Calculated properties

## tin carbide (Sn13C) [I-4m2], at 4 GPa
r2SCAN results
DOS within ~0.4 eV of EF: 0.169 states/eV per atom

## Mo2TiS2Se4 [P-3m1]
optPBE-vdW results
E_f: -0.78 eV per atom

## Fe-Ni compound FeNi7 [P-6m2]
HSE06 results
calculated band-gap energy: 0.00 eV

## Cs-Rb-Bi compound Cs3Rb3Bi2 [P3m1], (0001) in-plane biaxial strain of +0.8%
PET-OMAD-S (machine-learned potential) results
E_strain: 0.481 meV atom⁻¹
mean in-plane stress σ∥ (positive = tensile): 0.181 GPa

## Cr2HfTaC2N2 [C2/m]
SevenNet-0 (machine-learned potential) results
remark: without LO-TO splitting
highest Γ-point phonon frequency: 590 cm⁻¹

## Ta3Mn2Ni [Cmmm]
r2SCAN results
DOS within ~0.2 eV of EF: 0.836 states/eV per atom

## CsMg4SbAs2 [P4/mmm], (100) in-plane biaxial strain of +1%
PBEsol results
mean atomic volume: 28.6 Å^3/atom

## CaSrSTe [R3m]
PBEsol results
E_f: -1.91 eV per atom

## SnPtS2Te2 [P2/m], in the unit cell of TiPtS2Te2
rev-vdW-DF2 results
DOS within ~0.2 eV of EF: 0.346 states/eV per atom

## PbNiC2O6 [R-3m], at 5 GPa
PBEsol results
remark: doubtful
electron band mass: 1.64 m_0

## Ge2Ga2S5 [P-3m1], (0001) in-plane biaxial strain of -3.6%
r²SCAN+rVV10 results
mean atomic volume: 18.2 Å^3/atom

## Ti2ZrS2Se4 [P3m1]
HSE06+D3(BJ) results
remark: doubtful: it includes the strain energy of another functional's geometry
E_f: -1.28 eV per atom

## manganese rhodium cobalt germanide (MnRhCoGe) [F-43m], under uniaxial strain of +2% in the [111] direction, other dimensions fixed
LDA results
DOS within ~0.2 eV of EF: 0.364 states/eV per atom
avg. Fermi velocity vF: 4.763 10⁵ m/s
spin polarization P close to the Fermi level: 43.73 %
maximum atom-resolved spin moment: 3.286 μB
E_MAE (easy axis > 0): 0.016 meV atom⁻¹
magnetocrystalline anisotropy energy density (positive for an easy axis): 0.211 MJ/m³

## zirconium vanadium molybdenum nitride (ZrVMoN3) [I4mm]
MACE-MPA-0 (machine-learned potential) results
E_f: -0.99 eV per atom

## platinum zirconium molybdenum selenide (PtZrMoSe6) [P3m1]
r²SCAN+rVV10 results
E_f: -0.78 eV per atom

## ZrNb2SiC4 [P3m1]
HSE06 results
calculated band-gap energy: 0.00 eV

## stannite-type Cu2HgGeS4, +1% uniaxial strain parallel to [100]
HSE06 results
calculated minimum direct band gap: 1.146 eV
E_strain: 0.328 meV atom⁻¹
applied uniaxial stress (σ > 0 for tension): 0.526 GPa
lab value: unstrained Cu2HgGeS4 (high-temperature orthorhombic, Pmn21): band gap = 1.6 eV

## HfZrSiO6 [P3m1], in the unit cell of HfZrTiO6
r2SCAN results
directionally averaged hole effective mass (harmonic mean): 1.347 m_0

## W-Co compound WCo2 [C2/m]
r2SCAN results
remark: doubtful: the run may have ended in a false, metastable or unconverged electronic or spin state
B0: 302 GPa

## lithium barium iron nitride (LiBa2Fe2N3) [C2/c]
HSE06 results
a-axis length: 6.940 Å
b-axis length: 11.80 Å
lattice constant c: 6.865 Å
ρ_calc: 5.155 g/cm3
mean nearest-neighbour distance: 2.116 Å
lattice angle β of the conventional cell: 93.83 °

## In7N3Sb2As2 [P1]
SevenNet-l3i5 (machine-learned potential) results
E_f: 0.09 eV per atom

## Co2CuIn2 [I4/mmm]
vdW-DF2 results
magnetic moment: 0.56 μ_B/atom

## zirconium tantalum germanide (Zr5TaGe4) [P4/m], (001) in-plane biaxial strain of -2%
PBEsol results
remark: doubtful: the k-mesh, or the interpolation on it, may be too coarse
DOS within ~0.2 eV of EF: 0.651 states/eV per atom

## Ta-Nb-Al compound Ta3NbAl12 [Im-3m]
PBEsol results
reflectivity at 589 nm: 51.44 %
refractive index at 589 nm: 1.752
extinction coefficient k at 589 nm: 2.619
refractive index at 193 nm: 1.323
extinction coefficient k at 193 nm: 2.890